Simulation summary

HISS run on CaZnAsH [R-3m, no. 166], (11-20) slab, 10.2 Å thick finished: VBM depth below vacuum = 4.76 eV
OFR2 run on TaW2Mo [Immm, no. 71] finished: electronic DOS in a window of about ±0.2 eV centered on the Fermi energy = 0.409 states/eV per atom, mean magnitude of the group velocity on the Fermi surface = 7.535 10⁵ m/s